We ran PBEsol ΔSCF on r2SCAN+rVV10 geometries on a surface Mo atom (bonded to 2 O and 10 Mo, and to O of the adsorbate; 1.1 Å below the adsorbate-free surface's top heavy atom) beside reacted dicobalt hexacarbonyl tert-butylacetylene (rearranged) on 0.5 ML O(3-fold hollow)/Mo(110)-(2×1) (areal coverage of 0.55 per square nanometer) (remark: its lab check passed, but had no case like this; other products may be lower) and found that its core-level Mo 3d5/2 binding energy (from the Fermi level, calibrated to one measured line) is 228.36 eV and its core-level Mo 3d5/2 binding-energy shift (relative to the substrate's own line) is 0.46 eV. We ran PBEsol ΔSCF on r2SCAN+rVV10 geometries on a Mo atom (in C12H30MoN4; bonded to 4 N, and to W of the surface) of reacted Mo(NtBu)2(NMe2)2 (split into C10H24MoN3 (on W) and C2H6N (on W)) on pristine tungsten (110) substrate (areal coverage of 0.67 per square nanometer) (remark: its lab check passed, but had no case like this; its calibration, in a metal, may not carry over; other products may be lower; less sure for a transition metal in a compound) and found that its core-level Mo 3d5/2 binding energy (from the Fermi level, calibrated to one measured line) is 228.34 eV.